| crystal | system | functional | remark | log10 r (r in s⁻¹ per free site), from the gas phase at 1 Torr and 100 °C | log10 r (r in s⁻¹ per free site), from the gas phase at 1 Torr and 200 °C | log10 r (r in s⁻¹ per free site), from the gas phase at 1 Torr and 300 °C | log10 r (r in s⁻¹ per free site), from the gas phase at 1 Torr and 400 °C |
|---|---|---|---|---|---|---|---|
| α-cristobalite SiO2(101) with 4.9 single silanols per nm² | reaction O-Y(MeCp)2* + O3 → O-Y(MeCp)(MeCpO3)* (oxidant's insertion; following O-H* + Y(MeCp)3 → O-Y(MeCp)2* + MeCpH; the grafted Y is bonded to one O and one OH of the surface), 1.63 nm² cell | transition-state theory on HSE06-D3(BJ)//r2SCAN+rVV10 | not checked against measurements; one determinant describes ozone poorly | 2.7 | 2.3 | 2.1 | 1.9 |